First-principles data

Compound & Case & Theory & Al-I distance (bond that the reaction forms) [Å] & Al-I Mayer bond order (bond that the reaction forms) \\
\hline
gas-phase HfI$_{4}$ + Al(C$_{2}$H$_{5}$)$_{3}$ ligand-exchange product complex before dissociation into Hf(C$_{2}$H$_{5}$)I$_{3}$ and Al(C$_{2}$H$_{5}$)$_{2}$I & spin multiplicity 1 & ωB97X-D3(BJ) & 2.64 & 0.62 \\
an intermediate of the gas-phase ligand exchange TaHI4 + AlH3 → TaH2I3 + AlH2I & singlet, with both the old and the new bonds & ωB97X-D3(BJ) & 2.61 & 0.65 \\